crystal & symmetry & functional & a [Å] & lattice constant c [Å] & crystal density [g cm⁻³] & avg. NN distance r$_{NN}$ [Å] & Al–neighbour distance averaged over the 5 closest atoms [Å] & experiment \\
\hline
Al$_2$O$_3$ (alumina) & #160 & DFT-PBEsol & 3.017 & 17.32 & 3.720 & 1.868 & 1.901 & Al2O3 (phase not stated): density = 3.97 g/cm³ (fibre) \\